Computed values

With vdW-DF3-opt1, we obtain for BaSrSc4S4Se4 [C222, orthorhombic] (remark: doubtful: the cell and its end members may not have kept one structure) a mixing enthalpy with respect to Cccm BaSc2S2Se2 and Cccm SrSc2S2Se2 of 0.956 meV/atom.